Y2Cu2In [P4/mbm] by r2SCAN, from the Fermi surface -> average unscreened plasma frequency 3.92 eV
orthorhombic BaGe2Mg [Pnma, #62] by PBEsol, from the Fermi surface -> average unscreened plasma frequency 2.29 eV
antiperovskite Sc3AlC [Pm-3m] by r2SCAN, from the Fermi surface -> average unscreened plasma frequency 0.88 eV
γ-titanium monohydride [P42/mmc, #131] by r2SCAN, from the Fermi surface -> average unscreened plasma frequency 3.29 eV